First-principles data

When Rb3Ni2O4 (space group Cmcm) is calculated with r2SCAN, the formation energy per atom is -1.36 eV atom⁻¹.

We ran r2SCAN+rVV10 on RbAu2Br7 (space group C2) and found that its formation energy per atom is -0.51 eV atom⁻¹.

When TlScZrS6 (space group C2/m) is calculated with r2SCAN+rVV10, the formation energy per atom is -1.33 eV atom⁻¹.

We ran r2SCAN+rVV10 on CoO(OH) (space group Pmn21) (no spin) and found that its formation energy per atom is -1.29 eV atom⁻¹.

We ran r2SCAN on Na3BN2 (space group P21/c) and found that its formation energy per atom is -0.65 eV atom⁻¹.

When Gd5Ge3C (space group P63/mcm) is calculated with r2SCAN, the formation energy per atom is -0.77 eV atom⁻¹.

When LiSrAlP2 (space group I-4m2) is calculated with r2SCAN, the formation energy per atom is -1.02 eV atom⁻¹.

When RbNaSeO3 (space group P63mc) is calculated with PBE, the formation energy per atom is -1.42 eV atom⁻¹.

We ran r2SCAN on GdBi2O4Cl (space group P4/mmm) and found that its formation energy per atom is -2.19 eV atom⁻¹.

We ran r2SCAN+rVV10 on TlAuI4 (space group C2/c) and found that its formation energy per atom is -0.28 eV atom⁻¹.

When alpha-manganese selenide (space group Fm-3m) is calculated with r2SCAN+rVV10, the formation energy per atom is -0.90 eV atom⁻¹. As measured, it has a formation enthalpy of -172 kJ/mol, or -0.889 eV/atom.

We ran r2SCAN on TlAgV2O6 (space group C2/c) and found that its formation energy per atom is -1.99 eV atom⁻¹.

When Li2CoOSe (space group Pmc21) is calculated with r2SCAN, the formation energy per atom is -1.31 eV atom⁻¹.

When MnCo2As (space group Cmcm) is calculated with r2SCAN, the formation energy per atom is -0.10 eV atom⁻¹.

We ran r2SCAN+rVV10 on iron oxyfluoride (space group Pca21) and found that its formation energy per atom is -2.15 eV atom⁻¹.

When magnesium metaborate (space group P-1) is calculated with r2SCAN+rVV10, the formation energy per atom is -2.73 eV atom⁻¹.

We ran r2SCAN+rVV10 on MgMn4Se5 (space group I-4) and found that its formation energy per atom is -1.01 eV atom⁻¹.

We ran r2SCAN on Ca2FePt3 (space group P63/mmc) and found that its formation energy per atom is -0.81 eV atom⁻¹.

We ran HSE06+D3 on copper(II) bromide (space group C2/m) and found that its formation energy per atom is -0.40 eV atom⁻¹. Experiment gives it a formation enthalpy of -138.5 kJ/mol (298 K).

We ran r2SCAN on Nd2ZnGa (space group Amm2) and found that its formation energy per atom is -0.47 eV atom⁻¹.

When Bi3SbTe3 (space group R3m) is calculated with r2SCAN+D3, the formation energy per atom is -0.20 eV atom⁻¹.

When matlockite-type barium fluoroiodide (space group P4/nmm) is calculated with HSE06, the formation energy per atom is -3.08 eV atom⁻¹.

We ran r2SCAN+rVV10 on In(TeO3)F (space group P21/c) and found that its formation energy per atom is -1.76 eV atom⁻¹.

We ran r2SCAN on Mn3AlC (space group Pm-3m) and found that its formation energy per atom is -0.18 eV atom⁻¹.